Simulation summary

r²SCAN+rVV10 gives trigonal Bi4MgTe7 in P-3m1 an electron density of states mass of 0.29 m_e, an effective density of conduction states at 300 K of 3.9e+18 per cm³, a distance to the next conduction band of 0.15 eV, a hole mass of 0.37 m_e, a hole density of states mass of 0.33 m_e and an effective density of valence states at 300 K of 4.8e+18 per cm³. r2SCAN gives orthorhombic GdYS3 in Pnma an electron density of states mass of 0.43 m_e, an effective density of conduction states at 300 K of 7.1e+18 per cm³, a distance to the next conduction band of its spin of 0.48 eV, a hole mass of 0.96 m_e, a hole density of states mass of 2.0 m_e and an effective density of valence states at 300 K of 6.9e+19 per cm³. r2SCAN predicts that orthorhombic Rb2CoRh2S4 in Fmmm has an electron density of states mass of 4.8 m_e, an effective density of conduction states at 300 K of 2.6e+20 per cm³, a distance to the next conduction band of its spin of 0.22 eV, a distance to the conduction bottom of the other spin of 0.36 eV, a hole mass of 1.7 m_e and a hole density of states mass of 1.4 m_e. r²SCAN+U gives monoclinic Li4FeAsO6 in C2 an electron density of states mass of 12 m_e, an effective density of conduction states at 300 K of 1e+21 per cm³, a distance to the next conduction band of its spin of 0.06 eV, a hole mass of 5.0 m_e, a hole density of states mass of 6.4 m_e and an effective density of valence states at 300 K of 4.1e+20 per cm³. r2SCAN predicts that orthorhombic Li6Sr3Ta2O11 in Pmma has an electron density of states mass of 1.3 m_e, an effective density of conduction states at 300 K of 3.7e+19 per cm³, a distance to the next conduction band of 0.09 eV, a hole mass of 3.0 m_e, a hole density of states mass of 3.9 m_e and an effective density of valence states at 300 K of 1.9e+20 per cm³. r²SCAN+U gives rhombohedral BaBe2VF8 in R-3 an electron density of states mass of 0.35 m_e, an effective density of conduction states at 300 K of 5.2e+18 per cm³, a distance to the next conduction band of its spin of 0.28 eV, a distance to the conduction bottom of the other spin of 0.30 eV, a hole density of states mass of 19 m_e and an effective density of valence states at 300 K of 2.1e+21 per cm³. r²SCAN+rVV10 predicts that triclinic C11H8Cl2N2OS in P-1 has an electron density of states mass of 9.2 m_e, an effective density of conduction states at 300 K of 7e+20 per cm³, a distance to the next conduction band of 0.04 eV, a hole mass of 16 m_e, a hole density of states mass of 9.1 m_e and an effective density of valence states at 300 K of 6.9e+20 per cm³. r2SCAN predicts that hexagonal NaV(NH3)O3 in P63 has an electron density of states mass of 30 m_e, an effective density of conduction states at 300 K of 4.2e+21 per cm³, a distance to the next conduction band of 0.00 eV, a hole mass of 7.0 m_e, a hole density of states mass of 6.3 m_e and an effective density of valence states at 300 K of 4e+20 per cm³. r²SCAN+U+rVV10 predicts that tetragonal CoFeCl4 in P-42c has an electron density of states mass of 4.9 m_e, an effective density of conduction states at 300 K of 2.7e+20 per cm³, a distance to the next conduction band of its spin of 0.00 eV, a distance to the conduction bottom of the other spin of 0.27 eV, a hole mass of 5.5 m_e and a hole density of states mass of 5.6 m_e. r²SCAN+rVV10 predicts that monoclinic C8H4Cl2N2 in C2/c has an electron density of states mass of 5.3 m_e, an effective density of conduction states at 300 K of 3e+20 per cm³, a distance to the next conduction band of 0.03 eV, a hole mass of 2.9 m_e, a hole density of states mass of 3.5 m_e and an effective density of valence states at 300 K of 1.6e+20 per cm³. r2SCAN predicts that monoclinic Lu2Mo4O15 in P21/c has an electron density of states mass of 3.4 m_e, an effective density of conduction states at 300 K of 1.6e+20 per cm³, a distance to the next conduction band of 0.03 eV, a hole mass of 15 m_e, a hole density of states mass of 16 m_e and an effective density of valence states at 300 K of 1.7e+21 per cm³. r²SCAN+rVV10 predicts that monoclinic Ba2HgO2Br2 in C2/m has an electron density of states mass of 0.55 m_e, an effective density of conduction states at 300 K of 1e+19 per cm³, a distance to the next conduction band of 1.14 eV, a hole mass of 5.1 m_e, a hole density of states mass of 13 m_e and an effective density of valence states at 300 K of 1.1e+21 per cm³. r2SCAN predicts that LiLaCd2O4 in Cmcm has an electron density of states mass of 0.32 m_e, an effective density of conduction states at 300 K of 4.5e+18 per cm³, a distance to the next conduction band of 1.41 eV, a hole mass of 2.1 m_e, a hole density of states mass of 5.8 m_e and an effective density of valence states at 300 K of 3.5e+20 per cm³. r2SCAN predicts that KCo2Cr3S8 in C2/m has an electron density of states mass of 5.0 m_e, an effective density of conduction states at 300 K of 2.8e+20 per cm³, a distance to the next conduction band of its spin of 0.03 eV, a hole mass of 3.8 m_e, a hole density of states mass of 5.9 m_e and an effective density of valence states at 300 K of 3.6e+20 per cm³. r²SCAN+rVV10 predicts that LiTl2GaI4 in P2/m has an electron density of states mass of 0.39 m_e, an effective density of conduction states at 300 K of 6e+18 per cm³, a distance to the next conduction band of 0.01 eV, a hole mass of 0.33 m_e, a hole density of states mass of 0.32 m_e and an effective density of valence states at 300 K of 4.5e+18 per cm³. r2SCAN predicts that cubic RaSrCaSeO6 in F-43m has an electron density of states mass of 0.51 m_e, an effective density of conduction states at 300 K of 9.2e+18 per cm³, a distance to the next conduction band of 2.73 eV, a hole mass of 2.7 m_e, a hole density of states mass of 8.6 m_e and an effective density of valence states at 300 K of 6.3e+20 per cm³.